Calculated properties

corundum (Al₂O₃), O self-interstitial (Oᵢ), ground-state structure at each charge state q | HSE06 (remark: not checked against measurements) | change in defect formation energy at -1.5% volumetric strain under hydrostatic deformation, charge state 0 187 meV | change in defect formation energy at +1.5% volumetric strain under hydrostatic deformation, charge state 0 -182 meV | ΔE_form (+2% biaxial strain, (001) plane, q = 0) -457 meV | E_form(ε = -1%) − E_form(ε = 0), uniaxial σ ∥ [100], q = 0, lowest-energy orientation 38 meV | E_form(ε = +1%) − E_form(ε = 0), uniaxial σ ∥ [100], q = 0, lowest-energy orientation -102 meV
wurtzite GaN (space group P63mc), La on Ga's site | HSE06 | closest lanthanum–nitrogen distance, charge state +1 2.24 angstrom | distance of the La atom from the lattice site, charge +1 0.23 angstrom | closest lanthanum–nitrogen distance, charge state 0 2.25 angstrom | distance of the La atom from the lattice site, charge 0 0.03 angstrom
unsupported 8-cation-layer ZrO₂ (1̄01) slab cleaved from the monoclinic P21/c phase, 3 HF(ads) per side per cell, cell area 35 Å² | r2SCAN+rVV10 (remark: not checked against measurements) | separation of cation layers 1 and 2 (layer 1 outermost, mean of the two faces) 2.029 angstrom | separation of cation layers 2 and 3 (layer 1 outermost, mean of the two faces) 2.011 angstrom | separation of cation layers 3 and 4 (layer 1 outermost, mean of the two faces) 1.993 angstrom | separation of cation layers 4 and 5 (layer 1 outermost, mean of the two faces) 2.002 angstrom
HfO₄Zr (space group Pc), vacancy–Al defect pair (V_O–Al_Zr), polar orthorhombic, layer-by-layer Hf/Zr ordering on (001), defect charge -1, O site (nearest neighbors: 2 Hf at 2.12–2.24 Å, 2 Zr at 2.15–2.26 Å) | r²SCAN (remark: the vacancy's electrons may be shared out unevenly) | O Bader charge (one atom, 3.7 Å from the defect center) -1.34 e | Hf Bader charge (one atom, 4.3 Å from the defect center) 2.65 e